First-principles data

* interstitial H in amorphous SnO2: HSE06 (relaxed in HSE06) (remark: a learned potential made the glass; not checked against measurements; the RPA puts such levels lower in energy; some of its traps are shallow in r2SCAN, and may ionise in a larger cell) standard deviation over sites of the transition level (+1/-1) 0.25 eV, standard deviation over sites of the transition level (+1/-1, after any downhill hop at each charge) 0.28 eV
* H interstitial in amorphous In-Hf-Zn-O (In:Hf:Zn = 3:1:2): HSE06 (relaxed in HSE06) (remark: a learned potential made the glass; not checked against measurements; the RPA puts such levels lower in energy; some of its traps are shallow in r2SCAN, and may ionise in a larger cell) standard deviation over sites of the transition level (+1/-1) 0.20 eV, standard deviation over sites of the transition level (+1/-1, after any downhill hop at each charge) 0.19 eV
* an O vacancy in amorphous In-Mg-Zn oxide (In:Mg:Zn = 3:1:2): HSE06 (remark: a learned potential made the glass; not checked against measurements; the RPA puts such levels lower in energy; leaves out sites that trap nothing; some of its traps are shallow in r2SCAN, and may ionise in a larger cell) standard deviation over sites of the transition level (+2/0) 0.28 eV, standard deviation over sites of the transition level (+2/0, after any downhill hop at each charge) 0.14 eV, standard deviation over sites of the transition level (+2/0, with both charges kept at one site) 0.23 eV
* N_O defect in a-In-Ga-Zn-O with a cation ratio of In:Ga:Zn = 1:1:4: r²SCAN (remark: a learned potential made the glass; not checked against measurements, and a related check on crystals missed) standard deviation over sites of the transition level (+1/-1) 0.20 eV, standard deviation over sites of the transition level above valence band (+1/-1) 0.19 eV
* interstitial H in amorphous In2O3 (in cells of 150 atoms): r²SCAN (remark: a learned potential made the glass; not checked against measurements; the RPA puts such levels lower in energy; some of its traps are shallow in r2SCAN, and may ionise in a larger cell) standard deviation over sites of the transition level (+1/-1) 0.33 eV, standard deviation over sites of the transition level (+1/-1, after any downhill hop at each charge) 0.31 eV
* Cl_O in low-density a-InGaZnO₄ (5.24 g/cm³): r²SCAN (remark: a learned potential made the glass; not checked against measurements; some of its traps are shallow in r2SCAN, and may ionise in a larger cell) standard deviation over sites of the transition level (+1/-1) 0.19 eV
* interstitial hydrogen in amorphous indium lanthanum oxide (In:La = 5:1): r²SCAN (remark: a learned potential made the glass; not checked against measurements; the RPA puts such levels lower in energy; some of its traps are shallow in r2SCAN, and may ionise in a larger cell) standard deviation over sites of the transition level (+1/-1) 0.30 eV, standard deviation over sites of the transition level (+1/-1, after any downhill hop at each charge) 0.29 eV
* interstitial hydrogen in amorphous indium magnesium oxide (In:Mg = 5:1): HSE06 (relaxed in HSE06) (remark: a learned potential made the glass; not checked against measurements; the RPA puts such levels lower in energy; some of its traps are shallow in r2SCAN, and may ionise in a larger cell) standard deviation over sites of the transition level (+1/-1) 0.21 eV, standard deviation over sites of the transition level (+1/-1, after any downhill hop at each charge) 0.22 eV
* O vacancy holding one H in amorphous In-Ge oxide (In:Ge = 5:1): HISS (remark: a learned potential made the glass; not checked against measurements; some of its traps are shallow in r2SCAN, and may ionise in a larger cell) standard deviation over sites of the transition level (+1/-1) 0.45 eV, standard deviation over sites of the transition level (+1/-1, after any downhill hop at each charge) 0.38 eV
* interstitial hydrogen in amorphous gallium tin oxide (Ga:Sn = 1:1): DD-PBE0 (remark: a learned potential made the glass; not checked against measurements) standard deviation over sites of the transition level (+1/-1, counting only the hydride at -1) 0.23 eV
* O-vacancy defect in an a-In-Sc-O film composition of In:Sc = 5:1 (atomic): HISS (remark: a learned potential made the glass; not checked against measurements; leaves out sites that trap nothing; at some sites another trap is over 1 eV lower) standard deviation over sites of the transition level (+2/0) 0.50 eV, standard deviation over sites of the transition level (+2/0, after any downhill hop at each charge) 0.36 eV, standard deviation over sites of the transition level (+2/0, with both charges kept at one site) 0.33 eV
* Cl-doped amorphous Ga-Zn-O (one Cl_O, Ga:Zn = 5:1): HSE06 (remark: a learned potential made the glass; not checked against measurements) standard deviation over sites of the transition level (+1/-1) 0.36 eV
* interstitial hydrogen in amorphous indium titanium oxide (In:Ti = 5:1): HISS (remark: a learned potential made the glass; not checked against measurements; single trapped electrons weren't searched, and may be lower in hybrids; some of its traps are shallow in r2SCAN, and may ionise in a larger cell) standard deviation over sites of the transition level (+1/-1) 0.20 eV, standard deviation over sites of the transition level (+1/-1, after any downhill hop at each charge) 0.17 eV
* Cl-doped amorphous In-Zn-O (one Cl_O, In:Zn = 2:1): HSE06 (remark: a learned potential made the glass; not checked against measurements; some sites trap no further electrons; some of its traps are shallow in r2SCAN, and may ionise in a larger cell) standard deviation over sites of the transition level (+1/-1) 0.38 eV